Computed values

With PW91, we obtain for rhombohedral KCuNb2O6 (potassium copper niobium oxide) (#155) (remark: doubtful: it includes the strain energy of another functional's geometry) a CuNbO3–KNbO3 mixing energy (R-3c endmembers as reference) of 65.23 meV atom⁻¹.